When a (100)-oriented tetrapalladium sulfide surface (space group #114) (5.2 Å film) is calculated with PBE, the density of electronic states g(E) within roughly 0.2 eV on either side of the Fermi level is 1.103 states/eV per atom.
We ran revPBE on a (110)-oriented CsCl-type SiRu surface (space group #221) (10.3 Å film) and found that its density of electronic states g(E) within roughly 0.2 eV on either side of the Fermi level is 0.349 states/eV per atom.
When the (11-20) surface of RuRh (space group R-3m) (5.3 Å film) is calculated with PBE, the density of electronic states g(E) within roughly 0.2 eV on either side of the Fermi level is 1.683 states/eV per atom.
When Ta₃V₂C₅ (space group #71) is calculated with PBE, the density of electronic states g(E) within roughly 0.2 eV on either side of the Fermi level is 0.439 states/eV per atom.
We ran vdW-DF on a film, in (110) orientation, of nickel monoaluminide (about 12 Å thick, with Fe for the outermost Al) and found that its density of electronic states g(E) within roughly 0.2 eV on either side of the Fermi level is 0.654 states/eV per atom, its spin polarisation of the electronic states near the Fermi level is -42.48 % and its maximum site-projected spin moment is 3.056 μ_B.
When ScCoTeSe (space group #156) is calculated with BLYP, the density of electronic states g(E) within roughly 0.2 eV on either side of the Fermi level is 0.806 states/eV per atom and the average Fermi velocity is 2.798 10⁵ m/s.
We ran WC on a (11-20)-oriented CoAg surface (space group #187) (9.3 Å film) and found that its density of electronic states g(E) within roughly 0.2 eV on either side of the Fermi level is 1.176 states/eV per atom, its spin polarisation of the electronic states near the Fermi level is -71.32 % and its maximum site-projected spin moment is 1.840 μ_B.
We ran r²SCAN on a two-dimensional structure of niobium(IV) selenide (space group #194) (1 layer) and found that its density of electronic states g(E) within roughly 0.2 eV on either side of the Fermi level is 0.866 states/eV per atom.
When a two-dimensional structure of MoReS₄ (space group #8) (2 layers) is calculated with PBE, the density of electronic states g(E) within roughly 0.2 eV on either side of the Fermi level is 0.462 states/eV per atom.
We ran r²SCAN on NiCu₆ (space group #12) and found that its density of electronic states g(E) within roughly 0.2 eV on either side of the Fermi level is 0.399 states/eV per atom.
When the (10-10) surface of NiZnSn2 (space group P-3m1) (7.3 Å film) is calculated with PBE, the density of electronic states g(E) within roughly 0.2 eV on either side of the Fermi level is 0.666 states/eV per atom.
We ran PBE on the (110) surface of MgHgS2 (space group P4/mmm) (8.1 Å film) (remark: doubtful) and found that its density of electronic states g(E) within roughly 0.2 eV on either side of the Fermi level is 0.118 states/eV per atom.
When a (100)-oriented ordered PtGe₀.₅Si₀.₅ surface (space group #31) (5.5 Å film) is calculated with PBEsol, the density of electronic states g(E) within roughly 0.2 eV on either side of the Fermi level is 0.439 states/eV per atom.
We ran PBE on a (001)-oriented Ni₂CuSn surface (space group #63) (8.6 Å film) and found that its density of electronic states g(E) within roughly 0.2 eV on either side of the Fermi level is 0.604 states/eV per atom.
When a (100)-oriented RuFe₂ surface (space group #69) (5.7 Å film) is calculated with PBEsol, the density of electronic states g(E) within roughly 0.2 eV on either side of the Fermi level is 1.171 states/eV per atom, the spin polarisation of the electronic states near the Fermi level is -2.40 % and the maximum site-projected spin moment is 2.950 μ_B.
When a (001)-oriented rocksalt aluminium arsenide surface (space group #225) (10.5 Å film) is calculated with PBEsol, the density of electronic states g(E) within roughly 0.2 eV on either side of the Fermi level is 0.371 states/eV per atom.
When NbSSe (space group #160) is calculated with PBE+D3(BJ), the density of electronic states g(E) within roughly 0.2 eV on either side of the Fermi level is 0.885 states/eV per atom and the average Fermi velocity is 2.319 10⁵ m/s.
When a (110)-oriented Fe₂CoNiB₂ surface (space group #42) (3.6 Å film) is calculated with PBEsol, the density of electronic states g(E) within roughly 0.2 eV on either side of the Fermi level is 0.880 states/eV per atom, the spin polarisation of the electronic states near the Fermi level is -51.28 % and the maximum site-projected spin moment is 2.683 μ_B.
We ran PBE on a film, in (100) orientation, of TaWO₄ (about 10 Å thick ({110} on the underlying tetragonal axes)) and found that its density of electronic states g(E) within roughly 0.2 eV on either side of the Fermi level is 0.448 states/eV per atom.
When In4GaSb5 (space group R3m) is calculated with PBE+D3(BJ) (remark: doubtful), the density of electronic states g(E) within roughly 0.2 eV on either side of the Fermi level is 0.032 states/eV per atom.
We ran LDA on a (100)-oriented ordered Ga₀.₅Al₀.₅ surface (space group #39) (18.3 Å film) (remark: doubtful) and found that its density of electronic states g(E) within roughly 0.2 eV on either side of the Fermi level is 0.202 states/eV per atom.
We ran LDA on a (001)-oriented CaBi₂ surface (space group #63) (9.0 Å film) and found that its density of electronic states g(E) within roughly 0.2 eV on either side of the Fermi level is 0.439 states/eV per atom.
We ran PBEsol on the (010) surface of ZrTiSiGe (space group P21/m) (5.6 Å film) (remark: doubtful) and found that its density of electronic states g(E) within roughly 0.2 eV on either side of the Fermi level is 0.439 states/eV per atom.
When a (010)-oriented CrVP₂ surface (space group #44) (9.4 Å film) is calculated with PBE (remark: doubtful), the density of electronic states g(E) within roughly 0.2 eV on either side of the Fermi level is 0.825 states/eV per atom.